Computed values

compound  symmetry  case  method  result
CuGe2  I4/mmm, no. 139  -  LAK  density of states N(E) averaged over approximately E_F ± 0.2 eV 0.379 states/eV per atom; average Fermi velocity 9.843 10⁵ m/s
FeCoPtNi  Pmmm, no. 47  -  DFT-LDA  density of states N(E) averaged over approximately E_F ± 0.2 eV 0.777 states/eV per atom; average Fermi velocity 3.557 10⁵ m/s; spin polarization near the Fermi level -28.72 %; largest single-site spin moment (m_max) 2.734 Bohr magnetons
Lu2RuFeSi2  P-4m2, no. 115  keeping the Ce2RuFeSi2 lattice  TPSS  density of states N(E) averaged over approximately E_F ± 0.2 eV 0.749 states/eV per atom
Ni5CoSi2Ge  Amm2, no. 38  -  GGA-PBEsol  density of states N(E) averaged over approximately E_F ± 0.2 eV 0.529 states/eV per atom